an O vacancy with added 2 H near the interface of amorphous La2O3 on amorphous HfO2 (0.5 Å into the amorphous HfO2 from interface 1) was studied in TASK (remark: one site in one model; a metastable level in HSE06; the glass itself may hold the carrier; the passivant doesn't stay bonded at the defect; includes a wider rearrangement of the stack; its depth differs with its charge; the same calculation in HSE06 missed its lab check), where its E(+3/+2) − E_V, with E_V of amorphous La2O3 equals 0.45 eV.
missing O atom with 2 H atoms added, near the boundary of amorphous La2O3 on amorphous SiO2 (6.0 angstroms inside the SiO2 (amorphous) from interface 1) was studied in HSE (remark: one site in one model; a metastable level; the passivant doesn't stay bonded at the defect; this method missed its lab check), where its E(+2/+1) − E_V, with E_V of amorphous La2O3 equals 2.40 eV.